According to rev-vdW-DF2//r²SCAN+rVV10, the reaction HCl(g) → Cl(surface) + 1/2 H2(g) on initially bare NiAl(110), after adsorbing 8.7 Cl per nm² (0.92 nm² cell) (remark: r2SCAN+rVV10 missed its lab check) has a mean reaction energy (from zero up to this coverage) of -1.13 eV. At the r²SCAN+rVV10 level, the reaction OH(surface) + HBr(g) → Br(surface) + H2O(g) on hydroxylated bixbyite In2O3(111), with 3.4 bridging OH per nm², after replacing 0.6 OH per nm² by Br (1.78 nm² cell) (remark: not checked against measurements) shows a mean reaction energy (from zero up to this coverage) of -1.28 eV. At the RPBE//r²SCAN+rVV10 level, the reaction 1/2 N2(g) → N(surface) on Cu(111) surface carrying 9.1 adsorbed nitrogen atoms per nm², with no termination before adsorption (0.66 nm^2 surface supercell) (remark: r2SCAN+rVV10 missed its lab check; a rebuilt layer, which a real surface needn't reach) shows a mean reaction energy (from zero up to this coverage) of 1.34 eV and a mean reaction energy (from 6.1 per nm² up to this coverage) of 0.58 eV. According to rev-vdW-DF2//r²SCAN+rVV10, the reaction S(surface) + 1/2 Cl2(g) → Cl(surface) + 1/2 S2(g) on single-layer MoS₂ after substitution of 1.4 S/nm² by Cl (1.40 nm^2 surface supercell) (remark: not checked against measurements) has a mean reaction energy (from zero up to this coverage) of 1.72 eV. At the RPBE//r²SCAN+rVV10 level, the reaction OH(surface) + HCl(g) → Cl(surface) + H2O(g) on rearranged form of amorphous Al2O3 with OH, after replacing 1.8 OH per nm² by Cl (1.11 nm² cell) (remark: not checked against measurements; a rebuilt layer, which a real surface needn't reach; one patch of a glass that a learned potential made) shows a mean reaction energy (from zero up to this coverage) of -0.04 eV and a mean reaction energy (from 0.9 per nm² up to this coverage) of 0.23 eV. At the rev-vdW-DF2//r²SCAN+rVV10 level, the reaction OH(surface) + HCl(g) → Cl(surface) + H2O(g) on a-HfO₂ surface after ligand exchange of 5.0 OH/nm² by Cl, starting from 6.7 OH/nm² (1.20 nm^2 surface supercell) (remark: not checked against measurements; a rebuilt layer, which a real surface needn't reach; one patch of a glass that a learned potential made) shows a mean reaction energy (from zero up to this coverage) of -0.23 eV and a mean reaction energy (from 3.3 per nm² up to this coverage) of 0.05 eV. According to r²SCAN+rVV10, the reaction NH2(surface) + 1/2 Br2(g) → Br(surface) + 1/2 N2(g) + H2(g) on β-Si₃N₄(0001) terminated by 6.0 NH₂ and 6.0 NH per nm², after substitution of 4.0 NH₂ per nm² by Br (1.50 nm^2 surface supercell) (remark: not checked against measurements) has a mean reaction energy (from zero up to this coverage) of 0.11 eV. At the r²SCAN+rVV10 level, the reaction 1/2 H2(g) → H(surface) on initially clean AlN(101̄0) after adsorption of 2.2 H atoms per nm² (0.93 nm^2 surface supercell) (remark: not checked against measurements) shows a mean reaction energy (from zero up to this coverage) of -0.85 eV. According to r²SCAN+rVV10, the reaction F(g) → F(surface) on initially bare InP(110), after adsorbing 5.4 F per nm² (1.47 nm² cell) (remark: this method missed its lab check on metals; a rebuilt layer, which a real surface needn't reach) has a mean reaction energy (from zero up to this coverage) of -4.41 eV. At the RPBE//r²SCAN+rVV10 level, the reaction 1/2 H2(g) → H(surface) on 4H-SiC(0001), with one H on each top Si atom, after adsorbing 2.0 H per nm² (0.98 nm^2 surface supercell) (remark: r2SCAN+rVV10 missed its lab check on metals; a rebuilt layer, which a real surface needn't reach; on the hexagonally stacked one of this polytype's two terraces) shows a mean reaction energy (from zero up to this coverage) of 0.71 eV. According to rev-vdW-DF2//r²SCAN+rVV10, the reaction O(surface) + F2(g) → 2 F(surface) + 1/2 O2(g) on rearranged form of fluorinated rutile TiO2(110), with terminal F and bridging F, after replacing 1.7 O per nm² by 2 F each (1.15 nm^2 surface supercell) (remark: not checked against measurements; a rebuilt layer, which a real surface needn't reach; sensitive to the slab's thickness) has a mean reaction energy (from zero up to this coverage) of -3.95 eV. According to RPBE//r²SCAN+rVV10, the reaction HF(g) → HF(surface, split or whole) on restructured amorphous SiO₂ surface bearing free OH groups following uptake of 4.1 HF per nm² (1.45 nm^2 surface supercell) (remark: not checked against measurements; a rebuilt layer, which a real surface needn't reach; its edge-sharing tetrahedra may be unusually reactive; one patch of a glass that a learned potential made) has a mean reaction energy (from zero up to this coverage) of -1.13 eV and a mean reaction energy (from 2.8 per nm² up to this coverage) of -0.62 eV. According to r²SCAN+rVV10, the reaction 1/2 F2(g) → F(surface) on initially clean GaN(101̄0) after adsorption of 2.0 F atoms per nm² (0.99 nm^2 surface supercell) (remark: not checked against measurements) has a mean reaction energy (from zero up to this coverage) of -3.08 eV. At the rev-vdW-DF2//r²SCAN+rVV10 level, the reaction N(surface) + 3/2 F2(g) → 3 F(surface) + 1/2 N2(g) on formerly bare TiN(100) after exchanging 1.4 N per nm² for F at 3 F per N (0.71 nm^2 surface supercell) (remark: not checked against measurements) shows a mean reaction energy (from zero up to this coverage) of -10.35 eV. At the r²SCAN+rVV10 level, the reaction O(surface) + F2(g) → 2 F(surface) + 1/2 O2(g) on MgO(111) (fluorinated, initial bridging F: 13.1 nm⁻², O replaced: 3.3 nm⁻², 2 F added per O removed) (0.92 nm^2 surface supercell) (remark: not checked against measurements; a rebuilt layer, which a real surface needn't reach) shows a mean reaction energy (from zero up to this coverage) of -4.53 eV. At the rev-vdW-DF2//r²SCAN+rVV10 level, the reaction H(surface) + 1/2 Cl2(g) → Cl(surface) + 1/2 H2(g) on Si(111):H, one H on each top Si atom, after substituting Cl for 5.2 H per nm² (1.15 nm^2 surface supercell) (remark: r2SCAN+rVV10 missed its lab check on metals) shows a mean reaction energy (from zero up to this coverage) of -1.70 eV. At the RPBE//r²SCAN+rVV10 level, the reaction OH(surface) + 1/2 Cl2(g) → Cl(surface) + 1/2 O2(g) + 1/2 H2(g) on hydroxylated rutile SnO2(110), with 4.7 terminal OH and 4.7 bridging OH per nm², after replacing 0.8 OH per nm² by Cl (1.29 nm^2 surface supercell) (remark: not checked against measurements; sensitive to the slab's thickness) shows a mean reaction energy (from zero up to this coverage) of 1.16 eV. According to HSE06//r²SCAN+rVV10, the reaction HCl(g) → HCl(surface, split or whole) on initially bare Si0.5Ge0.5(100), with buckled dimers (p(2×2)), after adsorbing 4.9 HCl per nm² (1.23 nm^2 surface supercell) (remark: r2SCAN+rVV10 missed its lab check on metals; a rebuilt layer, which a real surface needn't reach; one random arrangement of the alloy) has a mean reaction energy (from zero up to this coverage) of -1.81 eV and a mean reaction energy (from 3.3 per nm² up to this coverage) of -0.72 eV. According to HSE06//r²SCAN+rVV10, the reaction HF(g) → HF(surface, split or whole) on rearranged form of fluorinated monoclinic ZrO2(-111), with F, after adsorbing 0.8 HF per nm² (1.33 nm² cell) (remark: not checked against measurements; a rebuilt layer, which a real surface needn't reach) has a mean reaction energy (from zero up to this coverage) of -0.77 eV. According to RPBE//r²SCAN+rVV10, the reaction N(g) → N(surface) on Mo(100) surface carrying 10.1 adsorbed nitrogen atoms per nm², with no termination before adsorption (0.79 nm^2 surface supercell) (remark: r2SCAN+rVV10 missed its lab check; a rebuilt layer, which a real surface needn't reach; r2SCAN+rVV10's magnetism here may be an artefact) has a mean reaction energy (from zero up to this coverage) of -6.59 eV. At the rev-vdW-DF2//r²SCAN+rVV10 level, the reaction O(surface) + Cl2(g) → 2 Cl(surface) + 1/2 O2(g) on formerly bare NiO(100) after exchanging 5.8 O per nm² for Cl at 2 Cl per O (1.38 nm^2 surface supercell) (remark: not checked against measurements; a rebuilt layer, which a real surface needn't reach) shows a mean reaction energy (from zero up to this coverage) of -0.91 eV. At the rev-vdW-DF2//r²SCAN+rVV10 level, the reaction Cl(g) → Cl(surface) on initially unpassivated, dimerized germanium (100) in the buckled p(2×2) structure, after adsorbing 3.1 chlorine atoms per nm² (1.28 nm^2 surface supercell) (remark: r2SCAN+rVV10 missed its lab check on metals) shows a mean reaction energy (from zero up to this coverage) of -3.41 eV. According to RPBE//r²SCAN+rVV10, the reaction F(g) → F(surface) on Ru(0001) surface carrying 5.3 adsorbed fluorine atoms per nm², with no termination before adsorption (0.76 nm^2 surface supercell) (remark: r2SCAN+rVV10 missed its lab check) has a mean reaction energy (from zero up to this coverage) of -3.69 eV. At the rev-vdW-DF2//r²SCAN+rVV10 level, the reaction HF(g) → HF(surface, split or whole) on initially pristine α-MoO₃(010) with HF adsorbed at 5.4 nm⁻² (1.29 nm^2 surface supercell) (remark: not checked against measurements; a rebuilt layer, which a real surface needn't reach; the slab may be too thin) shows a mean reaction energy (from zero up to this coverage) of -0.44 eV and a mean reaction energy (from 3.1 per nm² up to this coverage) of -0.54 eV.